{"formula": "HCOOH on a-HfO₂ with 6.7 F per nm²", "case": "coverage 0.84 per nm², reacted: split into CHO2 (on Hf) and H (on O), 1 O-H bond opened", "xc": "RPBE-D3//r2SCAN+rVV10", "remark": "not checked against measurements; one small patch, and a learned potential made the glass; the surface is metastable, as it has a lower form; other products may be lower", "reactive adsorption energy from the gas (negative if exothermic) [eV]": -1.18}
{"formula": "SiH₂Cl₂ adsorbed on GaN(101̄0) carrying a single OH on every top-layer Ga and a single H on every top-layer N", "case": "coverage 1.01 per nm², reacted: split into SiOH3Cl (with OH from the surface, unbound) and Cl (on Ga), 1 Si-Cl bond opened", "xc": "RPBE-D3//r2SCAN+rVV10", "remark": "not checked against measurements; other products may be lower", "reactive adsorption energy from the gas (negative if exothermic) [eV]": -1.31}
{"formula": "NH₂ adsorbate on Ge(110) with a complete Ge–H termination layer", "case": "coverage 0.74 per nm², reacted: NH3 (with H from the surface, unbound)", "xc": "RPBE-D3//r2SCAN+rVV10", "remark": "not checked against measurements; other products may be lower", "reactive adsorption energy from the gas (negative if exothermic) [eV]": -1.98}
{"formula": "BCl₃ on clean amorphous Al₂O₃", "case": "coverage 0.90 per nm², reacted: split into BCl2 (on Al and O) and Cl (on Al), 1 B-Cl bond opened", "xc": "rev-vdW-DF2//r2SCAN+rVV10", "remark": "not checked against measurements; one small patch, and a learned potential made the glass; other products may be lower", "reactive adsorption energy from the gas (negative if exothermic) [eV]": -2.96}
{"formula": "CF3 adsorbed on hydroxylated anatase TiO2(001), with 4.7 terminal OH per nm²", "case": "coverage 0.78 per nm², reacted: split into COF2 (with O from the surface, unbound) and F (on Ti), 1 C-F bond opened", "xc": "rev-vdW-DF2//r2SCAN+rVV10", "remark": "not checked against measurements; electrons probably enter the slab's conduction band, so it's sensitive to the cell and method; the real surface's reconstruction is left out; other products may be lower", "reactive adsorption energy from the gas (negative if exothermic) [eV]": -2.37}
{"formula": "NF₃ adsorbed on F-terminated Si(100)-(2×1) with one F per dimer atom", "case": "coverage 0.85 per nm², reacted: split into N (on Si) and 3 × F (on Si), 3 F-N bonds opened", "xc": "ωB97M-V//r2SCAN+rVV10", "remark": "not checked against measurements; other products may be lower", "reactive adsorption energy from the gas (negative if exothermic) [eV]": -12.96}